| formula | space group | experimental value | functional | result |
|---|---|---|---|---|
| SrFe₂O₄ | #40 | - | r2SCAN+U | density 4.15 g/cm³; energy above competing phases 27 meV/atom |
| RhAsTe | #61 | RhAsTe (pyrite type, Pa-3): density = 8.66 g/cm³ (298 K, X-ray density) | r2SCAN+rVV10 | density 8.42 g/cm³; energy above competing phases -47 meV/atom; cohesive energy 4.37 eV/atom |
| ZnCrF₅ | #15 | - | r2SCAN+U | density 4.15 g/cm³; energy above competing phases 48 meV/atom |
| B1 NaI | - | density = 3.67 g/cm³, cohesive energy = 2.6 eV per atom (from formation heats) | r2SCAN+rVV10 | density 3.80 g/cm³; energy above competing phases -795 meV/atom; cohesive energy 2.77 eV/atom |
| SnGeSeS | #160 | - | r2SCAN+rVV10 | density 5.24 g/cm³; cohesive energy 3.63 eV/atom |
| Co3Cr2F15 | Pnma | - | r2SCAN+U | density 3.87 g/cm³; energy above competing phases 3 meV/atom |
| PdV2S4 | P-1 | - | r2SCAN | density 4.61 g/cm³; cohesive energy 4.57 eV/atom |
| CrS3 | Im-3 | - | PBE | density 3.83 g/cm³; energy above competing phases 187 meV/atom; cohesive energy 3.65 eV/atom; states at Fermi level 0.29 per eV per atom |